rhombohedral Bi2Se3 in R-3m, Ca on Bi's site by r2SCAN+rVV10 → Bader charge on Ca for defect charge state q = -1 1.47 e
vacancy-compensated Er-doped Pca2₁ Hf0.5Zr0.5O2, Er on 6.25% of cation sites and vacancies on 1.56% of O sites, (111) film, 0% biaxial strain, Hf15Zr15Er2O63 SQS cell, homogeneous polarization switching via the tetragonal phase by HSE06 on r2SCAN+rVV10 geometries (remark: 4f levels left out) → computed electronic band gap (at the transition state) 5.32 eV
Pca2₁ Hf0.5Zr0.5O2 with 6.25% Sc on cation sites and 3.12% Cl on anion sites, zero stress, single Hf15Zr15Sc2O62Cl2 SQS, homogeneous polarization switching via Pbcm, O ions crossing the cation planes by DFT (LDA) (remark: the same calculation in r2SCAN+rVV10 missed its lab check; real films switch at far lower fields) → theoretical intrinsic coercivity from the steepest slope of the polarization-reversal path, forward 14.9 MV/cm, Ec,int from the path's maximum slope, backward direction 14.3 MV/cm
[TeO(OH)2(H2O)2](aq) + C6H8O7 ⇌ [Te(C6H6O7)(OH)2(H2O)](aq) + 2 H2O, ligand, in any protonation state: citrate by r2SCAN-D4/SMD//B3LYP-D4 with 12 explicit outer waters (remark: not checked against measurements, and ωB97M-V/SMD's mean absolute error on binding constants is 2.5 log units) → decimal logarithm of the equilibrium constant K at 25 °C 4.5
wurtzite GaN in P63mc, Al on Ga's site next to F on N's site, charge 0 by DFT-r2SCAN → Bader effective charge of an individual Ga atom at a distance of 3.0 Å from the defect center 1.04 e, Bader effective charge of an individual N atom at a distance of 3.2 Å from the defect center -1.60 e, mean Bader charge per atom for 2 N atoms lying 3.3 Å from the defect center -1.60 e, Bader effective charge of an individual Ga atom at a distance of 3.5 Å from the defect center 1.61 e, Bader effective charge of an individual Ga atom at a distance of 3.7 Å from the defect center 1.61 e, Bader effective charge of an individual N atom at a distance of 3.7 Å from the defect center -1.64 e
gas-phase ion-pair formation e⁻ + BCl2(hfac) → BCl(hfac)⁺ + Cl⁻ + e⁻, hfac: hexafluoroacetylacetonato by B2GP-PLYP-D3(BJ)//ωB97X-D3(BJ) (remark: not checked against measurements) → thermochemical onset at 0 K 6.94 eV
rhombohedral LaAlO3 in R-3c, Ge on La's site, with chemical potentials relative to the elements of 0 eV for Ge and 0 eV for La by r2SCAN with HSE06 band edges (remark: not checked against measurements) → formation energy (charge +1, Fermi level at VBM) 6.44 eV, formation energy (charge 0, Fermi level at VBM) 8.63 eV, formation energy (charge -1, Fermi level at VBM) 10.47 eV, formation energy with the Fermi level at midgap 7.81 eV
Mo2C in Pbcn, #60, vacancy-mediated vanadium diffusion, replacing molybdenum, paired with a molybdenum vacancy, with a < c < b by optB86b-vdW on r2SCAN geometries (remark: not checked against measurements; a structure wasn't relaxed in its final electronic state) → vacancy–solute binding energy, positive for attraction -0.01 eV
amorphous In-Ga-Zn oxide (In:Ga:Zn = 2:1:2), In atom (bonded to 5 O; to 6 O without the defect; 2.61 Å from the defect) at an O vacancy (charge +2; the missing O was bonded to 3 In and 1 Zn; nearest metals Zn at 2.0 Å, In at 2.2 Å, In at 2.6 Å, Zn at 2.8 Å and In at 3.2 Å) by DFT-r2SCAN (remark: such values missed their lab check, which had only other elements; a learned potential made the glass) → C_Q(¹¹⁵In) -251 MHz, electric-field-gradient (EFG) asymmetry η 0.89
ZB GaAs, As-site F (F(As)), defect charge 0, point group C2v by HSE06 at r2SCAN's lattice → average F–Ga bond length (2 bonds of the defect F, 64-site supercell, single k-point) 2.039 Å
alpha-Al2O3 in R-3c, Ir on Al's site, charge +2, spin 1, about C1 symmetry, nucleus: O with 3 Al at 1.88 to 2.04 Å and 1 Ir at 1.93 Å, 1.93 Å from the atom with the most spin by DFT-HSE06 → ¹⁷O isotropic hyperfine coupling constant -6.16 MHz, uniaxial hyperfine constant b of the oxygen-17 nucleus (A∥ = a + 2b) -11.2 MHz, ¹⁷O quadrupole coupling constant -5.04 MHz, EFG asymmetry (Vxx − Vyy)/Vzz 0.30, N↑ − N↓ in the atom's Voronoi cell 0.125 electrons, s contribution to the site's PAW-sphere spin magnetisation 0.002 electrons
amorphous In-Ga oxide (In:Ga = 1:5), O atom (bonded to 1 In and 2 Ga; 3.96 Å from the defect) at an O vacancy holding one H (charge -1; as H on metal; the missing O was bonded to 3 Ga; nearest metals Ga at 1.8 Å, Ga at 1.8 Å, Ga at 2.6 Å, Ga at 3.4 Å and Ga at 3.5 Å) by LAK on r2SCAN geometries (remark: such values missed their lab check; a learned potential made the glass; metals trap two of the electrons, and in HSE06 such forms are almost never as stable as charge +1; includes a lasting rearrangement of the glass) → electric quadrupole coupling constant C_Q of the O-17 nucleus 4.78 MHz